Crystal  Symmetry  Functional  Remark  Mixing energy relative to Ca3N2 and Mg3N2 in the R-3c structure [meV per atom]
Mg3Ca3N4  #5  PBEsol  doubtful: the cell and its end members may not have kept one structure  63.35